Relaxed structures from a DFT study of Re on Ga's site in GaAlAs2 (P-4m2)

They can include metastable forms and reference structures, such as a clean host or a free molecule. Learned potentials proposed many of the starting structures, and made any amorphous part.

A periodic cell (Al24As48Ga23Re, charge -1, atomic moments summing to 0.6 μB), relaxed in r2SCAN with forces of up to 0.12 eV/Å left:
96
Lattice="8.0284 0 -11.3381 4.0142 12.0426 -5.6691 8.0284 4.0142 11.3381" pbc="T T T"
Al 10.054 10.044 -14.181
As 10.037 8.026 -12.77
As 10.033 12.042 -12.753
As 14.048 12.041 -12.754
Re 8.047 0.073 -11.324
Ga 8.028 3.994 -11.312
Ga 8.037 8.021 -11.345
Ga 12.04 8.029 -11.346
Ga 8.033 12.035 -11.331
Ga 12.04 12.045 -11.336
As 8.017 2 -9.854
As 8.028 6.021 -9.917
As 12.039 6.021 -9.92
As 8.036 10.022 -9.926
As 12.046 10.034 -9.917
As 16.059 14.047 -9.914
Al 6.013 2.02 -8.471
Al 10.038 2.016 -8.478
Al 6.023 6.029 -8.498
Al 10.033 6.025 -8.502
Al 10.036 10.037 -8.507
Al 14.053 10.038 -8.504
As 6.009 4.033 -7.071
As 10.045 4.029 -7.074
As 6.017 8.032 -7.092
As 10.033 8.032 -7.089
As 14.043 8.029 -7.092
As 5.962 12.01 -7.101
As 10.033 12.041 -7.09
As 14.059 12.043 -7.087
Ga 4.008 4.021 -5.652
Ga 8.026 4.017 -5.665
Ga 12.047 4.019 -5.655
Ga 8.018 8.034 -5.669
Ga 12.036 8.022 -5.664
Ga 7.997 12.038 -5.692
Ga 12.043 12.043 -5.675
Ga 16.076 12.049 -5.667
Ga 4.022 8.07 -5.637
As 4.014 10.133 -4.287
As 4.012 2.004 -4.244
As 8.031 2.009 -4.242
As 4.012 6.027 -4.241
As 8.024 6.024 -4.242
As 12.049 6.022 -4.23
As 8.023 10.038 -4.245
As 12.045 10.034 -4.249
As 16.061 10.034 -4.248
As 12.043 14.046 -4.245
As 16.068 14.058 -4.249
Al 6.02 2.005 -2.833
Al 10.039 2.01 -2.832
Al 2.012 6.008 -2.829
Al 6.015 6.016 -2.829
Al 10.032 6.021 -2.83
Al 14.064 6.009 -2.826
Al 6.004 10.04 -2.842
Al 10.03 10.032 -2.844
Al 14.054 10.029 -2.835
Al 14.062 14.048 -2.844
As 1.998 4.001 -1.42
As 6.018 4.01 -1.414
As 10.042 4.015 -1.417
As 14.136 3.994 -1.411
As 6.023 8.029 -1.423
As 10.042 8.03 -1.419
As 14.058 8.027 -1.42
As 10.03 12.038 -1.428
As 14.054 12.041 -1.429
Ga 4.002 4.003 0.003
Ga 8.032 4.011 0.001
Ga 12.089 4.018 -0.026
Ga 8.03 8.024 -0.001
Ga 12.053 8.022 0.006
Ga 8.022 12.044 0
Ga 12.042 12.037 -0.012
As 4.003 1.998 1.425
As 8.03 6.019 1.427
As 12.054 6.017 1.427
As 8.034 10.032 1.423
As 12.045 10.035 1.421
As 12.046 14.041 1.403
Al 6.012 2.004 2.827
Al 6.017 6.021 2.832
Al 10.047 6.019 2.831
Al 10.041 10.039 2.841
Al 10.049 14.049 2.83
Al 14.052 14.04 2.816
As 6.018 4.013 4.244
As 10.043 4.011 4.244
As 10.038 8.027 4.247
As 10.051 12.044 4.249
Ga 8.031 4.011 5.66
Ga 8.027 8.028 5.665
As 8.029 6.022 7.076
Al 10.029 6.003 8.501

A periodic cell (Al24As48Ga23Re, charge +1, atomic moments summing to 0.8 μB), relaxed in r2SCAN:
96
Lattice="8.0284 0 -11.3381 4.0142 12.0426 -5.6691 8.0284 4.0142 11.3381" pbc="T T T"
As 10.036 8.034 -12.769
As 10.034 12.042 -12.742
As 14.054 12.045 -12.741
Ga 12.038 8.037 -11.342
Ga 12.045 12.042 -11.324
As 8.028 1.975 -9.952
As 8.03 6.023 -9.922
As 12.043 6.027 -9.926
As 8.026 10.04 -9.906
As 12.038 10.035 -9.913
As 16.058 14.059 -9.906
Al 10.066 1.994 -8.489
Al 10.04 6.021 -8.513
Al 10.037 10.028 -8.496
Al 14.047 10.035 -8.505
Al 14.048 14.049 -8.496
As 6.024 4.012 -7.099
As 10.026 4.015 -7.099
As 6.031 8.016 -7.096
As 10.039 8.019 -7.087
As 14.045 8.031 -7.093
As 10.036 12.043 -7.099
As 14.042 12.04 -7.092
As 5.991 12.042 -7.048
Ga 8.025 4.004 -5.671
Ga 12.043 4.007 -5.678
Ga 8.035 8.022 -5.671
Ga 12.047 8.024 -5.665
Ga 12.039 12.046 -5.669
Ga 16.045 12.037 -5.674
Ga 8.058 12.041 -5.643
As 4.016 6.017 -4.254
As 8.034 6.014 -4.256
As 12.04 10.036 -4.253
As 16.053 10.037 -4.252
As 4.017 10.072 -4.29
As 4.011 2.002 -4.24
As 8.029 2.006 -4.242
As 12.04 6.006 -4.246
As 8.034 10.026 -4.247
As 16.048 14.042 -4.248
As 12.04 14.052 -4.249
Al 14.061 6.048 -2.852
Al 6.021 2.014 -2.83
Al 6.027 6.021 -2.847
Al 10.034 6.024 -2.834
Al 10.041 10.036 -2.833
Al 14.045 10.042 -2.845
Al 6.05 10.051 -2.819
Al 14.041 14.049 -2.834
Al 18.036 14.067 -2.824
As 2.014 4.025 -1.426
As 6.022 4.023 -1.425
As 10.03 4.017 -1.425
As 14.079 4.017 -1.38
As 6.009 8.028 -1.434
As 10.03 8.031 -1.425
As 14.037 8.037 -1.427
As 10.033 12.043 -1.423
As 14.046 12.042 -1.426
Ga 4.021 4.021 -0.002
Ga 8.024 4.017 0.003
Ga 12.011 4.015 0.024
Re 16.055 4.02 -0.002
Ga 8.022 8.031 -0.01
Ga 12.031 8.035 -0.002
Ga 16.053 8.05 -0.031
Ga 8.044 12.043 0.015
Ga 12.039 12.037 -0.009
Ga 16.046 12.05 -0.006
As 4.022 2.015 1.421
As 8.021 6.026 1.415
As 12.032 6.029 1.422
As 8.025 10.031 1.419
As 12.037 10.038 1.416
As 12.041 14.052 1.406
Al 6.027 2.008 2.838
Al 6.018 6.028 2.829
Al 10.024 6.027 2.833
Al 14.017 6.006 2.848
Al 10.031 10.031 2.827
Al 14.046 10.029 2.819
Al 10.051 14.025 2.823
Al 14.031 14.021 2.822
As 6.019 4.019 4.238
As 10.032 4.017 4.239
As 10.029 8.031 4.245
As 10.026 12.035 4.245
Ga 12.043 12.018 5.641
Ga 8.024 4.017 5.653
Ga 12.026 4.012 5.673
Ga 8.02 8.037 5.661
Ga 12.032 8.022 5.66
As 8.027 6.022 7.075
Al 10.019 6.05 8.49
Al 10.032 10.042 8.49

A periodic cell (Al12As24Ga11Re, charge +2, net moment 2 μB), relaxed in HSE06:
48
Lattice="-4.0142 -8.0284 -5.6691 4.0142 -8.0284 5.6691 -8.0284 4.0142 5.6691" pbc="T T T"
Re -4.018 -8.02 -5.639
Al -6.067 -6.047 -2.821
As -2.03 -12.025 -1.427
As -6.009 -8.033 -1.414
As -2.012 -8.028 -1.406
As -6.035 -4.026 -1.442
As -2.039 -4.025 -1.441
Ga -4.034 -12.02 0.001
Ga -4.015 -8.03 0.021
Ga -4.035 -4.035 0.002
Ga -7.995 -4.027 0.053
As -0.008 -14.053 1.373
As -4.02 -10.042 1.44
As 0.008 -10.03 1.444
As -8.021 -6.042 1.422
As -4.007 -6.024 1.421
As 0.016 -6.027 1.438
As -8.017 -1.998 1.41
As -4.022 -2.026 1.413
As -0.005 -1.997 1.36
Al -6.046 -10 2.816
Al -2.011 -10.04 2.839
Al -10.003 -5.993 2.838
Al -6.007 -6.016 2.828
Al -2.004 -6.013 2.83
Al -9.997 -2.037 2.832
Al -6.02 -2.023 2.832
Al -2.047 -1.99 2.842
As -5.993 -8.025 4.235
As -1.981 -8.026 4.228
As -6.024 -4.02 4.237
As -2 -4.005 4.224
As -6.005 -0.011 4.233
As -6.086 -12.045 4.299
As 2.056 -8.024 4.308
Ga -8.015 -7.961 5.592
Ga -4.012 -4.009 5.638
Ga -8.029 -0.066 5.588
Ga -3.987 -8.028 5.657
Ga -0.047 -8.027 5.737
Ga -8.013 -4.014 5.663
Ga -4.008 -0.006 5.664
As -4.012 -6.013 7.058
As -0.024 -5.99 7.098
As -4.011 -2.018 7.066
Al -5.985 -6.057 8.481
Al -2.045 -6.06 8.488
Al -5.983 -1.96 8.487

A periodic cell (Al12As24Ga11Re, charge +1, net moment 1 μB), relaxed in HSE06:
48
Lattice="-4.0142 -8.0284 -5.6691 4.0142 -8.0284 5.6691 -8.0284 4.0142 5.6691" pbc="T T T"
Al -6.043 -6.036 -2.832
As -2.013 -4.023 -1.455
As -2.012 -12.035 -1.436
As -6.008 -8.031 -1.427
As -2.005 -8.029 -1.424
As -6.016 -4.02 -1.439
Ga -4.016 -12.03 -0.006
Ga -4.008 -8.03 0.007
Ga -8.008 -4.022 0.011
Ga -4.01 -4.025 -0.011
As -0.002 -14.085 1.372
As -4.014 -10.041 1.429
As 0.016 -10.035 1.424
As -8.013 -6.031 1.412
As -3.998 -6.022 1.413
As 0.018 -6.023 1.419
As -8.013 -2.001 1.399
As -4.012 -2.016 1.405
As 0.008 -1.978 1.363
Al -6.038 -10.019 2.817
Al -1.999 -10.039 2.831
Al -10.006 -6.005 2.827
Al -6.004 -6.018 2.82
Al -1.995 -6.02 2.826
Al -10.003 -2.029 2.817
Al -6.015 -2.016 2.82
Al -2.023 -1.993 2.828
As -6.006 -8.027 4.224
As -1.989 -8.031 4.231
As -6.022 -4.016 4.227
As -1.993 -4.007 4.221
As -6.009 -0.01 4.225
As -6.066 -12.045 4.29
As 2.052 -8.025 4.286
Ga -8.014 -8.007 5.624
Ga -4 -8.027 5.649
Ga -4.009 -4.013 5.635
Ga -8.023 -0.025 5.617
Ga -0.013 -8.025 5.693
Re 4.011 -8.027 5.667
Ga -8.015 -4.015 5.66
Ga -4.007 -0.001 5.656
As -4.005 -6.015 7.058
As -0.014 -6.003 7.092
As -4.008 -2.016 7.059
Al -5.987 -6.041 8.48
Al -2.029 -6.042 8.491
Al -5.989 -1.981 8.483

A periodic cell (Al12As24Ga11Re), relaxed in HSE06:
48
Lattice="-4.0142 -8.0284 -5.6691 4.0142 -8.0284 5.6691 -8.0284 4.0142 5.6691" pbc="T T T"
Al -6.031 -6.036 -2.842
As -2.008 -12.052 -1.434
As -6.022 -8.039 -1.432
As -2.001 -8.038 -1.43
As -6.024 -4.029 -1.432
As -2.011 -4.033 -1.441
Ga -4.01 -8.041 -0.009
Ga -8.034 -4.031 -0.005
Ga -4.014 -4.027 -0.007
Re -0.004 -0.008 -0.006
As -0.001 -14.114 1.392
As 0.012 -10.057 1.418
As -4.015 -10.047 1.417
As -8.024 -6.037 1.415
As -4.006 -6.035 1.413
As 0.013 -6.03 1.42
As -8.023 -2.019 1.405
As -4.015 -2.019 1.411
As 0.001 -1.971 1.383
Al -2.003 -10.053 2.826
Al -6.028 -10.049 2.827
Al -10.031 -6.029 2.824
Al -6.016 -6.035 2.825
Al -1.999 -6.033 2.829
Al -10.026 -2.024 2.818
Al -6.022 -2.02 2.822
Al -2.008 -2.016 2.826
As -6.02 -8.043 4.229
As -1.999 -8.046 4.233
As -6.027 -4.027 4.23
As -2.007 -4.025 4.236
As -6.023 -0.017 4.232
As -6.074 -12.056 4.273
As 2.057 -8.048 4.277
Ga -8.025 -8.052 5.653
Ga -4.01 -8.041 5.655
Ga 0.004 -8.037 5.671
Ga -8.025 -4.028 5.67
Ga -4.018 -4.027 5.655
Ga 0.001 -4.023 5.663
Ga -8.031 -0.008 5.653
Ga -4.016 -0.011 5.659
As -4.014 -6.035 7.072
As -0.014 -6.026 7.088
As -4.016 -2.02 7.073
Al -6.007 -6.044 8.496
Al -2.021 -6.037 8.502
Al -6.005 -2.016 8.502

A periodic cell (Al12As24Ga11Re, charge -1, net moment 1 μB), relaxed in HSE06 with forces of up to 0.12 eV/Å left:
48
Lattice="-4.0142 -8.0284 -5.6691 4.0142 -8.0284 5.6691 -8.0284 4.0142 5.6691" pbc="T T T"
Al -2.019 -10.051 -2.819
Al -6.016 -6.024 -2.825
Al -2.015 -6.013 -2.825
As -1.992 -12.072 -1.431
As -6.026 -8.028 -1.418
As -1.995 -8.029 -1.427
As -6.04 -4.011 -1.421
As -2.004 -4.002 -1.425
Ga 0.007 -12.119 0.02
Ga -4.003 -8.024 -0.008
Ga 0 -8.036 0.01
Re -12.019 -4.017 -0.008
Ga -8.079 -4.013 -0.026
Ga -4.018 -4.006 -0.004
Ga -0.005 -3.958 0.023
As -0.003 -14.146 1.444
As 0.018 -10.067 1.402
As -4.005 -10.037 1.4
As -8.049 -6.021 1.416
As -4.013 -6.019 1.42
As 0.01 -6.012 1.406
As -8.047 -2.01 1.411
As -4.008 -2.006 1.422
As -0.007 -1.926 1.441
Al -6.022 -10.056 2.798
Al -1.994 -10.047 2.82
Al -6.035 -6.036 2.823
Al -1.996 -6.035 2.828
Al -6.032 -2.001 2.816
Al -2.001 -2.011 2.849
As -6.079 -12.052 4.205
As -6.03 -8.054 4.219
As -1.983 -8.047 4.234
As 2.1 -8.043 4.244
As -6.035 -4.018 4.223
As -2.011 -4.034 4.243
As -6.039 0.006 4.228
Ga -4.012 -8.046 5.638
Ga 0.064 -8.042 5.638
Ga -4.025 -4.036 5.652
Ga 0.012 -4.034 5.662
Ga -4.029 0.002 5.657
As -4.018 -6.045 7.062
As 0.013 -6.042 7.078
As -4.021 -2.016 7.056
Al -6.009 -6.022 8.49
Al -2.005 -6.024 8.47
Al -6.008 -2.032 8.491

A periodic cell (Al12As24Ga11Re, charge -2, net moment 2 μB), relaxed in HSE06:
48
Lattice="-4.0142 -8.0284 -5.6691 4.0142 -8.0284 5.6691 -8.0284 4.0142 5.6691" pbc="T T T"
Al -5.99 -6.008 -2.852
Al -2.017 -10.053 -2.826
Al -2.027 -6.002 -2.833
As -1.997 -12.072 -1.426
As -6.024 -8.012 -1.428
As -1.994 -8.024 -1.436
As -6 -3.998 -1.426
As -1.967 -3.993 -1.423
Ga -8.026 -8.029 0.003
Ga -4.001 -8.015 -0.015
Ga -0.011 -8.027 0.014
Ga -8.034 -4.005 -0.031
Ga -3.987 -3.991 -0.017
Ga -0.02 -12.146 0.056
Ga 0.013 -3.918 0.057
As 0.011 -14.198 1.427
As 0.011 -10.062 1.394
As -4.011 -10.029 1.398
As -8.034 -6.015 1.42
As -4.016 -6.004 1.416
As -0.006 -5.996 1.398
As -8.042 -2.005 1.42
As -4.005 -2.001 1.426
As 0.024 -1.875 1.44
Al -6.01 -10.071 2.833
Al -1.996 -10.034 2.82
Al 1.998 -10.017 2.839
Al 1.99 -6.051 2.833
Al -6.032 -6.038 2.835
Al -2.007 -6.029 2.833
Al -6.026 -1.989 2.825
Al -1.972 -1.995 2.827
As -6.058 -8.05 4.239
As -2.04 -8.037 4.241
As 2.006 -8.032 4.244
As -6.035 -4.011 4.232
As -2.021 -4.019 4.241
As -6.024 0.011 4.245
As -6.03 -12.045 4.259
Ga 0.012 -8.036 5.634
Ga -4.046 -8.029 5.66
Ga -4.024 -4.03 5.67
Ga 0.006 -4.032 5.662
As -4.018 -6.029 7.098
As 0.01 -6.039 7.081
As -4.021 -2.017 7.088
Al -1.987 -5.994 8.507
Re -4.03 -4.025 11.269

A periodic cell (Al12As24Ga11Re, charge +4), relaxed in HSE06 with forces of up to 0.18 eV/Å left:
48
Lattice="-4.0142 -8.0284 -5.6691 4.0142 -8.0284 5.6691 -8.0284 4.0142 5.6691" pbc="T T T"
Al -6.065 -6.072 -2.824
As -6.035 -4.038 -1.477
As -2.036 -12.019 -1.414
As -5.996 -8.034 -1.406
As -2.022 -8.018 -1.388
As -2.052 -4.003 -1.412
Re -0.022 -16.026 0.027
Ga -4.04 -12.007 -0.005
Ga -4.024 -8.037 0.035
Ga -4.057 -4.056 0.009
Ga -7.941 -4.044 0.072
As 0.033 -14.065 1.331
As -0.003 -1.915 1.317
As -4.023 -10.055 1.446
As -8.025 -6.064 1.418
As -4.02 -6.034 1.427
As 0.004 -6.031 1.446
As -8.008 -2.001 1.396
As -4.029 -2.042 1.408
As -0.009 -10.014 1.452
Al -6.048 -9.973 2.786
Al -2.024 -10.035 2.839
Al -6.011 -6.018 2.827
Al -2.018 -6.003 2.824
Al -6.026 -2.032 2.844
Al -9.971 -5.987 2.866
Al -9.96 -2.03 2.86
Al -2.082 -1.992 2.867
As -5.975 -8.034 4.242
As -1.979 -8.015 4.21
As -6.017 -4.027 4.247
As -1.99 -4.007 4.215
As -6.165 -12.077 4.342
As -5.996 -0.005 4.253
As 2.08 -8.012 4.364
Ga -8.004 -7.917 5.571
Ga -3.996 -4.005 5.622
Ga -8.022 -0.108 5.574
Ga -3.976 -8.028 5.657
Ga -7.999 -4.01 5.658
Ga -3.994 -0.023 5.66
Ga -0.114 -8.033 5.771
As -4.009 -6 7.05
As -0.003 -5.977 7.083
As -4.019 -2.036 7.064
Al -2.028 -6.104 8.443
Al -5.985 -6.072 8.452
Al -5.986 -1.921 8.469

A periodic cell (Al12As24Ga11Re, charge -4), relaxed in HSE06:
48
Lattice="-4.0142 -8.0284 -5.6691 4.0142 -8.0284 5.6691 -8.0284 4.0142 5.6691" pbc="T T T"
Al -2.007 -10.124 -2.764
Al -5.967 -5.87 -2.783
Al -2.008 -5.914 -2.79
As -6.002 -7.978 -1.456
As -1.982 -12.126 -1.364
As -1.946 -8.01 -1.448
As -1.951 -3.938 -1.356
As -6.183 -3.96 -1.281
Ga -4.063 -3.952 -0.093
Ga -8.021 -7.987 -0.035
Ga -3.965 -8.002 -0.037
Ga 0.017 -8.033 0.034
Re -11.626 -4.011 -0.045
Ga 0.031 -12.176 0.116
Ga 0.044 -3.893 0.113
Ga -9.231 -4.007 0.662
As 0.056 -10.056 1.427
As -3.961 -10.008 1.373
As -4.009 -5.979 1.388
As 0.044 -6.007 1.438
As -3.991 -1.991 1.415
As 0.023 -14.235 1.481
As -8.04 -6.057 1.47
As -8.032 -1.961 1.462
As 0.051 -1.833 1.468
Al -6.012 -10.029 2.733
Al -6.021 -6.041 2.832
Al -2.003 -6.046 2.817
Al -6.013 -1.974 2.821
Al -1.965 -1.988 2.82
Al -1.96 -10.124 2.867
As -5.741 -12.049 3.936
As -6.043 -8.067 4.216
As -1.967 -8.057 4.21
As -6.018 -4.006 4.221
As -1.996 -4.033 4.232
As -6.032 0.034 4.233
As 2.337 -8.056 4.342
Ga -4.005 -8.081 5.604
Ga 0.174 -8.05 5.556
Ga 0.007 -4.067 5.706
Ga -4.006 -4.032 5.654
As -4.026 -6.068 7.015
As -4.027 -1.986 7.027
As 0.059 -6.097 7.077
Al -2.005 -6.041 8.403
Al -5.965 -5.963 8.534
Al -5.973 -2.1 8.554

A periodic cell (Al12As24Ga11Re, charge -3, net moment 1 μB), relaxed in HSE06:
48
Lattice="-4.0142 -8.0284 -5.6691 4.0142 -8.0284 5.6691 -8.0284 4.0142 5.6691" pbc="T T T"
Al -5.957 -5.889 -2.776
Al -1.969 -5.907 -2.763
Al -1.974 -10.125 -2.744
As -1.965 -12.124 -1.354
As -5.999 -7.987 -1.445
As -1.943 -8.011 -1.441
As -6.186 -3.982 -1.285
As -1.954 -3.933 -1.344
Ga -4.071 -3.972 -0.093
Ga -8.028 -7.985 -0.041
Ga -3.963 -8.006 -0.032
Re -11.713 -4.01 0.002
Ga 0.051 -12.155 0.094
Ga 0.045 -3.912 0.097
Ga -9.28 -4.008 0.662
As 0.059 -10.056 1.424
As -3.946 -10.011 1.377
As -8.048 -6.043 1.448
As -4.001 -5.988 1.393
As 0.052 -6.008 1.435
As -8.039 -1.975 1.439
As -3.989 -2.001 1.413
As 0.066 -14.179 1.505
As 0.079 -1.883 1.495
Al -5.998 -10.02 2.724
Al -6.024 -6.027 2.813
Al -1.991 -6.038 2.817
Al -6.019 -1.985 2.807
Al -1.967 -1.987 2.825
Al -1.949 -10.139 2.871
As -5.832 -12.047 3.954
As -6.029 -8.058 4.203
As -1.955 -8.058 4.209
As -6.011 -4.005 4.218
As -1.984 -4.023 4.231
As -6.035 0.027 4.224
As 2.246 -8.053 4.309
Ga -3.999 -8.078 5.601
Ga 0.133 -8.045 5.596
Ga -3.998 -4.023 5.647
Ga 0.019 -4.052 5.697
Ga -8.001 -4.019 5.696
As -4.012 -6.066 7.008
As -4.017 -1.982 7.022
As 0.07 -6.078 7.079
Al -1.993 -6.05 8.399
Al -5.961 -5.991 8.519
Al -5.966 -2.068 8.539

A periodic cell (Al12As24Ga11Re, charge -2), relaxed in HSE06 with forces of up to 0.12 eV/Å left:
48
Lattice="-4.0142 -8.0284 -5.6691 4.0142 -8.0284 5.6691 -8.0284 4.0142 5.6691" pbc="T T T"
Al -2.017 -10.048 -2.788
Al -5.99 -6.022 -2.82
Al -2.018 -5.998 -2.796
As -1.987 -12.095 -1.432
As -6.021 -8.015 -1.403
As -1.994 -8.02 -1.414
As -6.05 -4 -1.42
As -1.999 -3.968 -1.419
Ga 0.006 -12.15 0.038
Ga -3.996 -8.013 0.014
Ga -0.001 -8.03 0.017
Ga -8.118 -4 -0.036
Ga -4.019 -3.982 -0.009
Ga -0.004 -3.914 0.046
Re -0.025 -0.006 0.02
As 0.018 -10.071 1.381
As -4.007 -10.039 1.41
As -8.058 -6.006 1.426
As -4.017 -5.993 1.424
As -0.004 -5.995 1.384
As -8.055 -2.005 1.422
As -3.999 -1.995 1.434
As 0.025 -14.169 1.467
As 0.02 -1.898 1.478
Al -6.032 -10.084 2.803
Al -1.983 -10.038 2.822
Al -6.042 -6.037 2.827
Al -1.994 -6.037 2.83
Al -6.033 -1.981 2.819
Al -1.98 -1.99 2.857
As -6.141 -12.046 4.238
As -6.037 -8.064 4.212
As -1.972 -8.043 4.244
As 2.11 -8.032 4.211
As -6.04 -4.01 4.218
As -2.007 -4.031 4.237
As -6.043 0.029 4.226
Ga -4.015 -8.045 5.636
Ga 0.1 -8.032 5.637
Ga -4.026 -4.035 5.644
Ga 0.017 -4.038 5.667
Ga -4.033 0.017 5.663
As -4.026 -2.014 7.047
As -4.019 -6.038 7.057
As 0.02 -6.038 7.094
Al -6.017 -5.996 8.479
Al -2.009 -5.986 8.477
Al -6.022 -2.043 8.472

A periodic cell (Al12As24Ga11Re, charge -1, net moment 3 μB), relaxed in HSE06:
48
Lattice="-4.0142 -8.0284 -5.6691 4.0142 -8.0284 5.6691 -8.0284 4.0142 5.6691" pbc="T T T"
Al -2 -10.05 -2.818
Al -6.011 -6.025 -2.837
Al -2.006 -6.021 -2.828
As -1.999 -12.074 -1.429
As -6.022 -8.028 -1.425
As -1.994 -8.031 -1.428
As -5.994 -4.01 -1.43
As -1.974 -4 -1.432
Ga -0.014 -12.143 0.038
Ga -4.004 -8.026 -0.011
Ga -0.002 -8.035 0.008
Ga -8.013 -4.017 -0.024
Ga -3.986 -4.008 -0.016
Ga 0.013 -3.935 0.034
As 0.005 -14.185 1.448
As 0.007 -10.071 1.393
As -4.009 -10.037 1.403
As -8.03 -6.024 1.417
As -4.014 -6.018 1.413
As -0.007 -6.002 1.393
As -8.034 -2.013 1.415
As -4.006 -2.01 1.418
As 0.024 -1.899 1.451
Al -6.015 -10.059 2.819
Al -1.997 -10.042 2.821
Al -6.027 -6.041 2.831
Al -2.007 -6.033 2.826
Al -6.022 -2.002 2.825
Al -1.99 -2.002 2.831
As -5.988 -12.055 4.227
As -6.05 -8.054 4.236
As -2.041 -8.041 4.236
As 1.964 -8.033 4.211
As -6.033 -4.02 4.229
As -2.013 -4.025 4.234
As -6.019 0.002 4.241
Ga -0.011 -8.043 5.638
Ga -4.042 -8.038 5.657
Ga -4.021 -4.032 5.656
Ga 0.004 -4.029 5.659
Ga -4.013 -0.008 5.671
As -4.013 -6.032 7.085
As 0.008 -6.042 7.074
As -4.018 -2.027 7.08
Al -6.024 -6.021 8.487
Al -1.992 -6.021 8.488
Al -6.034 -2.022 8.483
Re -4.028 -4.028 11.246

A periodic cell (Al12As24Ga11Re, charge -1, net moment 1 μB), relaxed in HSE06 with forces of up to 0.16 eV/Å left:
48
Lattice="-4.0142 -8.0284 -5.6691 4.0142 -8.0284 5.6691 -8.0284 4.0142 5.6691" pbc="T T T"
Al -1.999 -10.053 -2.812
Al -5.992 -6.026 -2.837
Al -1.995 -6.016 -2.818
As -1.991 -12.077 -1.425
As -6.023 -8.03 -1.424
As -1.998 -8.033 -1.421
As -6.039 -4.017 -1.425
As -2 -3.997 -1.426
Ga 0.007 -12.121 0.016
Ga -4.008 -8.034 -0.004
Ga 0.002 -8.034 0.005
Ga -8.086 -4.02 -0.027
Ga -4.014 -4.008 -0.01
Ga -0.001 -3.955 0.018
As 0.04 -14.152 1.429
As 0.007 -10.069 1.389
As -4.015 -10.045 1.414
As -8.035 -6.025 1.419
As -4.01 -6.022 1.415
As -0.001 -6.005 1.391
As -8.028 -2.016 1.415
As -3.994 -2.001 1.414
As 0.036 -1.929 1.437
Al -6.031 -10.07 2.827
Al -1.995 -10.05 2.819
Al -6.026 -6.033 2.825
Al -1.997 -6.03 2.824
Al -6.014 -2.004 2.817
Al -1.98 -2.013 2.838
As -6.028 -8.048 4.222
As -1.997 -8.044 4.23
As 2.045 -8.035 4.189
As -6.026 -4.017 4.228
As -2.006 -4.03 4.243
As -6.032 -0.001 4.229
As -6.127 -12.056 4.268
Ga -4.015 -8.047 5.65
Ga 0.039 -8.029 5.639
Re 3.954 -8.04 5.652
Ga -4.019 -4.026 5.658
Ga 0.013 -4.031 5.664
Ga -4.023 0.003 5.658
As -4.012 -6.039 7.066
As 0.013 -6.033 7.091
As -4.018 -2.009 7.063
Al -6.02 -6.031 8.474
Al -2.007 -6.013 8.495
Al -6.024 -2.013 8.472

A periodic cell (Al12As24Ga11Re, charge +2, net moment 2 μB), relaxed in DD-RSH-CAM:
48
Lattice="-4.0142 -8.0284 -5.6691 4.0142 -8.0284 5.6691 -8.0284 4.0142 5.6691" pbc="T T T"
Re -4.018 -8.018 -5.638
Al -6.069 -6.049 -2.823
As -2.029 -12.022 -1.432
As -6.006 -8.033 -1.419
As -2.015 -8.028 -1.412
As -6.041 -4.027 -1.448
As -2.039 -4.028 -1.447
Ga -4.034 -12.018 -0.001
Ga -4.015 -8.034 0.024
Ga -4.037 -4.033 -0.002
Ga -8.002 -4.029 0.053
As -0.01 -14.056 1.379
As 0.009 -10.029 1.449
As -8.02 -6.044 1.431
As -4.006 -6.022 1.424
As 0.018 -6.027 1.449
As -8.017 -1.996 1.411
As -4.022 -2.028 1.42
As -0.006 -1.995 1.36
As -4.022 -10.046 1.451
Al -6.049 -10.002 2.82
Al -2.009 -10.04 2.84
Al -10.007 -5.992 2.835
Al -6.004 -6.016 2.829
Al -2.005 -6.013 2.83
Al -9.998 -2.038 2.828
Al -6.022 -2.024 2.832
Al -2.044 -1.987 2.839
As -5.992 -8.024 4.23
As -1.974 -8.026 4.223
As -6.024 -4.02 4.232
As -2 -4.003 4.216
As -6.007 -0.012 4.227
As -6.09 -12.044 4.296
As 2.061 -8.024 4.304
Ga -8.014 -7.965 5.594
Ga -4.011 -4.011 5.637
Ga -8.03 -0.066 5.589
Ga -3.984 -8.026 5.655
Ga -0.038 -8.027 5.738
Ga -8.014 -4.012 5.662
Ga -4.008 -0.004 5.662
As -4.012 -6.014 7.066
As -0.027 -5.987 7.102
As -4.011 -2.017 7.069
Al -5.985 -6.056 8.485
Al -2.046 -6.057 8.492
Al -5.98 -1.96 8.491

A periodic cell (Al12As24Ga11Re, charge +1, net moment 1 μB), relaxed in DD-RSH-CAM with forces of up to 0.15 eV/Å left:
48
Lattice="-4.0142 -8.0284 -5.6691 4.0142 -8.0284 5.6691 -8.0284 4.0142 5.6691" pbc="T T T"
Al -6.044 -6.038 -2.836
As -2.013 -4.025 -1.461
As -2.01 -12.033 -1.442
As -6.005 -8.031 -1.432
As -2.008 -8.029 -1.43
As -6.02 -4.022 -1.447
Ga -4.016 -12.028 -0.008
Ga -4.008 -8.034 0.01
Ga -8.012 -4.024 0.01
Ga -4.011 -4.023 -0.014
As -0.003 -14.092 1.375
As -4.015 -10.044 1.44
As 0.018 -10.034 1.429
As -8.013 -6.033 1.419
As -3.998 -6.02 1.415
As 0.02 -6.025 1.429
As -8.013 -2 1.4
As -4.012 -2.018 1.412
As 0.008 -1.97 1.359
Al -6.042 -10.023 2.821
Al -1.997 -10.039 2.832
Al -10.011 -6.005 2.823
Al -6.003 -6.018 2.82
Al -1.996 -6.02 2.826
Al -10.004 -2.031 2.813
Al -6.016 -2.017 2.819
Al -2.019 -1.991 2.823
As -6.007 -8.028 4.218
As -1.984 -8.03 4.227
As -6.021 -4.016 4.222
As -1.993 -4.005 4.213
As -6.011 -0.01 4.219
As -6.074 -12.045 4.292
As 2.06 -8.025 4.287
Ga -8.014 -8.011 5.625
Ga -3.998 -8.025 5.647
Ga -4.007 -4.014 5.635
Ga -8.024 -0.025 5.619
Ga -0.007 -8.025 5.694
Re 4.011 -8.024 5.667
Ga -8.016 -4.013 5.659
Ga -4.008 0.001 5.654
As -4.006 -6.016 7.066
As -0.016 -6 7.095
As -4.009 -2.015 7.062
Al -5.987 -6.039 8.484
Al -2.03 -6.037 8.495
Al -5.985 -1.984 8.488
